Formula	Symmetry	measured	Method	Remark	Result
NaLiZnO2	C2/m	-	hybrid DFT (HSE06)	-	theoretical smallest direct band-gap energy Eg,dir 3.66 eV
Na3AgSn2O6 (sodium silver tin oxide)	C2/m	-	hybrid DFT (HSE06)	-	theoretical smallest direct band-gap energy Eg,dir 2.95 eV; density ρ 5.63 g cm⁻³; energy relative to competing phases 21 meV atom⁻¹
cinnabar cadmium(II) telluride	P3121	CdTe (cubic, F-43m): band gap = 1.45 eV, density = 5.85 g/cm³; CdTe (zincblende, F-43m): band gap = 1.56 eV (300 K)	HSE06+D3	-	theoretical smallest direct band-gap energy Eg,dir 1.23 eV; theoretical band gap with SOC 0.96 eV; density ρ 6.72 g cm⁻³; energy relative to competing phases 57 meV atom⁻¹
Mg2Sc3CrS8 (magnesium scandium chromium sulfide)	R-3m	-	hybrid DFT (HSE06)	-	theoretical smallest direct band-gap energy Eg,dir 2.79 eV
CsMgI3	P63/mmc	band gap = 4.8 eV (CsNiCl3 type, approximate value)	hybrid DFT (HSE06)	-	theoretical smallest direct band-gap energy Eg,dir 4.19 eV; theoretical band gap with SOC 3.95 eV
Ag2HgGeTe2S2	C2	-	DFT (r2SCAN)	-	theoretical smallest direct band-gap energy Eg,dir 0.57 eV
BaTi4O9 (BT4)	Pmmn	band gap = 3.7 eV, density = 4.55 g/cm³ (298 K)	hybrid DFT (HSE06)	-	theoretical smallest direct band-gap energy Eg,dir 4.74 eV; theoretical band gap with SOC 4.49 eV; density ρ 4.53 g cm⁻³; energy relative to competing phases 8 meV atom⁻¹
Ag6GeO8S	I41/amd	-	hybrid DFT (HSE06)	-	theoretical smallest direct band-gap energy Eg,dir 0.79 eV
Sr4PtO6	R-3c	-	hybrid DFT (HSE06)	-	theoretical smallest direct band-gap energy Eg,dir 3.96 eV
AlAsTeZn	R3m	-	hybrid DFT (HSE06)	-	theoretical smallest direct band-gap energy Eg,dir 1.93 eV; theoretical band gap with SOC 1.66 eV
Tm6WO12 (thulium tungsten oxide)	R-3	-	hybrid DFT (HSE06)	4f levels left out	theoretical smallest direct band-gap energy Eg,dir 4.51 eV
Zn2P2S6 (zinc hexathiohypodiphosphate)	C2/m	density = 3.207 g/cm³ (monoclinic, calculated from lattice parameters, X-ray)	HSE06+D3	-	theoretical smallest direct band-gap energy Eg,dir 3.52 eV; density ρ 3.38 g cm⁻³; energy relative to competing phases -20 meV atom⁻¹